With r²SCAN on HSE06 geometries, we obtain for a Ca–Cu defect pair (Ca_Hf–Cu_i) in monoclinic hafnium(IV) oxide (space group P21/c, #14) (charge 0, spin 1/2, about C1 symmetry, nucleus: O with 1 Cu at 1.94 Å and 3 Hf at 2.15 to 2.21 Å, 1.94 Å from the atom with the most spin) an e²qQ/h for ¹⁷O of -3.31 MHz and a ∫(ρ↑ − ρ↓) dV over the atom's Voronoi cell of 0.099 electrons.
Calculations on an Au–In defect pair (Au_Si–In_Si) in c-elemental silicon (charge -1, spin 1/2, about Cs symmetry, nucleus: In with 3 Si at 2.53 to 2.54 Å and 1 Au at 2.74 Å, part of the defect, 3.84 Å from the atom with the most spin) with r²SCAN on HSE06 geometries yield a ∫(ρ↑ − ρ↓) dV over the atom's Voronoi cell of 0.007 electrons.
With rev-vdW-DF2, we obtain for the band of the rock of CH3 bonded to C (mixed with the twist of CH2 bonded to C and two Rh; scissor of CH2 bonded to C and two Rh; the highest in wavenumber of 3 such; one mode per cell) at the reacting site before the step Et* + H* → C2H6 (earlier: C2H6 dissociates at a bond to H) on pristine Rh(111) slab (lateral cell size 1.0 nm²) (remark: such values missed their lab check in r2SCAN+rVV10) a harmonic vibrational frequency of 1113 cm⁻¹.
Calculations on a vacancy of Ge next to interstitial F in diamond-cubic Ge (space group Fd-3m) (at the measured lattice, charge -1, spin 1, about Cs symmetry, nucleus: Ge with 3 Ge at 2.47 to 2.53 Å, 3.36 Å from the atom with the most spin) with PBEsol on HSE06 geometries (remark: the ground state is unsure; probably depends on the cell's size; not a gapped ground state in this method) yield a ∫(ρ↑ − ρ↓) dV over the atom's Voronoi cell of 0.132 electrons.
Calculations on the step HCOOH* → CHOH* + O* on p-cymene-precovered Ru(10-15) (0.6 p-cymene/nm²) (1.69 nm² cell, cymene: p-cymene) with rev-vdW-DF2 (remark: the barrier may be far too high, as the path may not begin at the reactant's lowest pose; the search may have missed a lower arrangement of the layer) yield a breaking O-C bond distance at the TS of 1.91 angstrom, a rigid-slab imaginary frequency at the first-order saddle point, given as a positive number of 298 cm⁻¹, a Bader charge on the adsorbate in the transition state (net) of -0.71 e and a zero-point energy correction to the forward activation energy of -0.05 eV.
With DD-PBE0 on HSE06 geometries, we obtain for Ni on the Ti site (Ni_Ti) in rutile (titanium(IV) oxide) (charge +2, spin 1, about Cs symmetry, nucleus: Ti with 6 O at 1.81 to 2.20 Å, 2.2 Å from the atom with the most spin) (remark: hardly checked against measurements for such a metal; a lower, rearranged state exists; the ground state is unsure) an isotropic part of the ⁴⁷Ti hyperfine tensor of 2.51 MHz and a ⁴⁷Ti anisotropic hyperfine coupling b (A∥ = a + 2b) of -0.06 MHz.
With RPBE, we obtain for hexagonal vanadium disilicide (space group P6222, #180) (C40 crystal, shear plane (0001), shear direction [-12-10], cell otherwise free to relax) a Cauchy shear stress at 1.4% shear strain of 1.82 GPa, a Cauchy shear stress at 3.5% shear strain of 4.54 GPa, a Cauchy shear stress at 7% shear strain of 8.98 GPa, a Cauchy shear stress at 10.5% shear strain of 13.2 GPa, a Cauchy shear stress at 14% shear strain of 17.0 GPa and a Cauchy shear stress at 17.5% shear strain of 20.1 GPa.
Calculations on Hf on the Mo site (Hf_Mo) in 2H-moly disulfide with DD-RSH-CAM (remark: spin-orbit coupling matters here, and is left out; less sure for a partly filled d or f shell) yield a (−1/−2) thermodynamic transition level below the conduction band edge of 0.65 eV.
With r²SCAN+rVV10, we obtain for the reaction O-H* + La(iPrCp)3 → O-La(iPrCp)2* + iPrCpH (first ligand exchange) on hydroxylated hexagonal La2O3(0001) (10.0 OH nm⁻²) (1.20 nm² slab cell) (remark: this method missed its lab check on barriers; a higher saddle may lie on the way; crowded by its periodic images) a forward reaction barrier from the adsorbed state of 0.72 eV, an ETS relative to separated reactants of -1.50 eV and an Ea,rev (from adsorbed products) of 0.22 eV.
With HSE06-D3(BJ)//r²SCAN+rVV10, we obtain for the reaction O-H* + Hf(NMe2)4 → O-Hf(NMe2)3* + HNMe2 (first ligand exchange) on hydroxylated rutile SnO2(110), with 4.7 terminal OH and 4.7 bridging OH per nm² (1.29 nm² cell) (remark: not checked against measurements; a structure isn't fully relaxed; charge probably enters the slab's conduction band, so it's sensitive to the k-mesh and method; sensitive to the slab's thickness) a reaction energy at the most stable site found, from separated reactants to separated products of -2.00 eV.
With transition-state theory on r²SCAN+rVV10, we obtain for the reaction Ge-Ge + NH3 → Ge-NH2 + H-Ge of one molecule with one Ge-Ge bond in GeSe with an amorphous structure (cleaving one typical 2.47 Å bond, attacked Ge center with 2 Se and 2 Ge ligands, leaving Ge with 2 Se and 2 Ge, angles to the bond at the leaving atom 91°, 102° and 151°) (remark: not checked against measurements; a learned potential made the glass; no tunnelling or back reaction) a log10 of the pre-exponential factor in s⁻¹ at 25 °C, including the zero-point contribution of 14.9, a log10 of the rate constant in s⁻¹ from the pre-reaction complex at 400 °C of -2.8, a base-10 logarithm of the per-bond reaction rate in s⁻¹ under equilibrium with the gas phase (p = 1 bar, T = 400 °C) of -10.4, a log10 of the pre-exponential factor in s⁻¹ at 400 °C, including the zero-point contribution of 13.4, a log10 of the rate constant in s⁻¹ from the pre-reaction complex at 900 °C of 3.6 and a base-10 logarithm of the per-bond reaction rate in s⁻¹ under equilibrium with the gas phase (p = 1 bar, T = 900 °C) of -3.6.
Calculations on a Zn atom (bonded to 4 O; 2.56 Å from the defect) at interstitial H (charge +1; as a hydroxyl; nearest metals Zn at 2.3 Å, Zn at 2.6 Å, In at 2.7 Å, Ga at 2.7 Å and Zn at 2.7 Å) in amorphous InGaZnO4 (cooled at 270 K/ps) with HSE06 on r²SCAN geometries (remark: such values missed their lab check; a learned potential made the glass; the sign means little, as η is near 1) yield a QCC C_Q for Zn-67 of -46.1 MHz.
Calculations on the aqueous cleavage of the Si-N bond of Si(SiH3)3-NHSiH3 (a cluster model of silicon-rich nitride) by H3PO4 (3 further explicit waters, etchant at 1 mol/L, direct path with no adduct) with r²SCAN-D4/SMD//B3LYP-D4 (remark: this method missed its lab check; no saddle was found, so a constrained structure stands in for it) yield an activation free energy with respect to the isolated reactants at 25 °C (Si–O formation with Si–N scission) of 65.2 kJ mol⁻¹.
Calculations on C-doped AlN (P63mc, 2.78% of Al sites substituted, 1.3×10²¹ cm⁻³) (neutral dopants in periodic images, cell of undoped host at r2SCAN, Cs, no SOC) with TASK on r²SCAN geometries (remark: not checked against measurements; one dopant per cell can't show mixed charge states) yield a number of delocalized host-band carriers per dopant atom of 0.00.
Calculations on a surface Ni atom (bonded to 4 Si, and to W of the adsorbate; 0.1 Å above the adsorbate-free surface's top heavy atom) beside intact adsorbed W(NtBu)2(NMe2)2 on bare NiSi(010), in the setting Pnma, whose b is the shortest axis (coverage 0.44 per nm²) with RPBE ΔSCF on r²SCAN+rVV10 geometries (remark: its lab check passed, but had no case like this; the thin slab distorts; the surface is metastable, as it has a lower form; partly dissociated, with a bond stretched by over 18%; its calibration, in a metal, may not carry over) yield a Ni 2p3/2 core-level binding energy (CLBE, Fermi-level reference, aligned to one measured peak) of 853.25 eV.
With DD-PBE0 on HSE06 geometries, we obtain for a Ru interstitial (Ru_i) in 4H-carborundum (4H polytype, charge -1, spin 1/2, about C1 symmetry, nucleus: Ru with 4 C at 2.00 to 2.17 Å and 6 Si at 2.16 to 2.48 Å, part of the defect and with the most spin) (remark: not checked against measurements) a ¹⁰¹Ru quadrupole coupling constant CQ of 101 MHz.